| compound | symmetry | case | theory | remark | result | lab value |
|---|---|---|---|---|---|---|
| B4P3N | P-43m | - | SevenNet-l3i5 (machine-learned potential) | - | volume per atom 10 A^3/atom | - |
| Mo₃S₈W | Cm | 2D slab, 1 layer | LDA | - | ionization potential (IP) 6.1 eV | - |
| BaSr3Hg2Bi4 | Cm | - | MACE-MPA-0 (machine-learned potential) | - | polycrystalline shear modulus in the Voigt-Reuss-Hill approximation 9.32 GPa; VRH Young's modulus 25.17 GPa; highest zone-center phonon frequency of the computed cell 120.3 cm-1; E_mix (ref. Ba₂HgBi₂ and Sr₂HgBi₂, both Ibam) 6.512 meV/atom; isotropic Poisson ratio (VRH) 0.350; longitudinal wave velocity of the polycrystalline aggregate 2.373 km/s | - |
| KLiNb₂O₆ | P1 | Ti_Nb (3-fold site), 1 in 6 | PBE+U | - | total magnetization of the cell 1 μ_B; largest single-site spin moment (m_max) 0.185 μ_B | - |
| As₂Pt | Pa-3 | - | LAK | - | calculated bandgap energy 0.5 eV | band gap 0.8 eV (polycrystal, thermal gap, approximate, sintered sample, from 700-1000 K data, resistivity vs temperature) |
| PbSnO2 | P4/nmm | sheet, 2 layers | revPBE+D3(BJ) | - | ionization potential (IP) 4.9 eV | - |
| C₂Ge₅Si₃ (010) | Cm | 3.7 Å film | PBE | - | surface energy γ 0.6 J/m2 | - |
| GeLaPt (110) | I4₁md | 6.1 Å film | PBEsol | doubtful: it includes the strain energy of another functional's geometry | surface energy γ 1.1 J/m2 | - |
| GaAlN2 | P3m1 | - | PBE | doubtful: it includes the strain energy of another functional's geometry | formation energy per atom -0.8 eV/atom | - |
| ThPtPb | P-62m | - | r2SCAN | - | lattice parameter along the a axis 7.652 Å; lattice parameter c 4.367 Å; crystal density 14.27 g/cm3; average nearest-neighbor distance 2.949 Å; mean Pt–neighbor distance (9 nearest neighbors) 3.057 Å | - |
| PdPtS₂Se₂ | P2₁/c | neutral Se_Pd, 24-atom cell, from the pure elements | PBEsol | doubtful: it includes the strain energy of another functional's geometry | ΔE_f 1.5 eV | - |
| Cu2WS4 | P-42m | sheet, 2 layers | PBE+D3(BJ) | - | EA 4.2 eV | - |
| BP | - | Si_B in a sheet, 1 in 16 | optB86b-vdW | - | EA 4.8 eV | - |
| Al₂As₂InSb (010) | Imm2 | 8.5 Å film | PBEsol | - | average nearest-neighbor distance 2.527 Å; separation of the film's two opposite outermost atomic planes 6.985 Å; minimum nearest-neighbour distance 2.442 Å | - |
| fluorite-type Al₂Pt | Fm-3m | Pb_Al, 1 in 16 | SCAN | - | DOS within ~0.4 eV of E_F 0.371 states/eV per atom | - |
| Na₃PS₄ | - | (001) surface slab, about 14 Å thick (on the ordered crystal's own axes), with O for the outermost S | HSE06@PBE | - | calculated bandgap energy 3.3 eV | - |